LuLi3O3 [Pm-3m] was studied in HSE06 hybrid DFT, where its computed direct band gap equals 3.49 eV.